Calculated properties

double perovskite Ba2CaIrO6, +1.6% uniaxial strain along [001] by DFT (r2SCAN) (remark: not the ground state; doubtful) → density of states within about 0.2 eV of the Fermi energy 0.924 states/eV per atom
N2NbRu (space group #156) by DFT-PBEsol → density of states within about 0.2 eV of the Fermi energy 0.398 states/eV per atom, avg. Fermi velocity v_F 5.270 10⁵ m/s
I6ScV (space group #162) by DFT (r2SCAN) → density of states within about 0.2 eV of the Fermi energy 0.699 states/eV per atom, spin polarization near the Fermi level 98.08 %, largest local magnetic moment (spin contribution) 2.002 μB
AuPd (space group #166), +1.2% biaxial strain in the (10-10) plane by DFT-PBEsol → density of states within about 0.2 eV of the Fermi energy 0.650 states/eV per atom, avg. Fermi velocity v_F 5.107 10⁵ m/s, E_strain 2.608 meV atom⁻¹, mean in-plane stress σ_∥ (positive = tensile) 2.450 GPa